Simulation summary

When ordered W1.5Mo1.5Al (#25) is calculated with MS1, the average volume per atom is 15 Å3/atom.
When AgIn3 (#187) is calculated with DFT-HSE06, the calculated VBM–CBM gap is 0.0 eV.
When AsCdNa (#62) is calculated with HISS, the calculated min. direct gap is 0.561 eV.
We ran r2SCAN+SOC on CdMgS3Zn (#186) (remark: doubtful: it includes the strain energy of another functional's geometry) and found that its formation energy from the elements is -1.1 eV/atom.
We ran DFT-PBEsol on CrRuTa6 (1 0 0) (#139) (6.7 Å film) and found that its E_surf is 3.0 J/m².
When Fe_Al (next to 8 Al and 4 W) in Al10CuPtW4 (#139) (5% Fe) is calculated with SOGGA, the electronic density of states near the Fermi level (within about 0.4 eV) is 0.454 states/eV per atom, the near-EF spin polarization is -7.15 %, the net spin magnetisation per cell is 4.007 Bohr magnetons and the largest atomic spin magnetic moment is 2.714 Bohr magnetons.
We ran DFT-HSE06 on AuPd4W (1 1 0) (#47) (6.8 Å film) and found that its vacuum work function is 5.1 eV.
When CaGeMg (1 0 0) (#62) (7.4 Å film) is calculated with DFT-HSE06, the valence band maximum below the vacuum level is 2.1 eV.
When CoCuPt2 (1 1 0) (#123) (3.8 Å film) is calculated with HLE17, the vacuum work function is 5.6 eV.
We ran DFT-PBEsol on AuBiIn (#186) and found that its average volume per atom is 26 Å3/atom.
We ran rVV10 on the (001) surface of Ti2ZnN (Cmcm) (6.2 Å film) and found that its vacuum work function is 4.0 eV.
When a neutral Sr interstitial in Sr2PtNi3Ge4 (P-4m2) (30-atom cell, from the pure elements) is calculated with MACE-MPA-0 (machine-learned potential), the ΔEf is 3.3 eV.
When a sheet of CrPO5 (P4/n) (2 layers) is calculated with HISS, the calculated VBM–CBM gap is 4.4 eV.
When a neutral Y-on-Pt antisite in MgYPt2 (Fm-3m) (32-atom cell) is calculated with BEEF-vdW, the electronic density of states near the Fermi level (within about 0.4 eV) is 0.483 states/eV per atom.
We ran r2SCAN+D3(BJ) on CGe4 (#2) and found that its electronic density of states near the Fermi level (within about 0.4 eV) is 0.053 states/eV per atom.
When Mg4Pt5Cu (P4/mmm) is calculated with r2SCAN+SOC (remark: doubtful: it includes the strain energy of another functional's geometry), the formation energy from the elements is -0.7 eV/atom.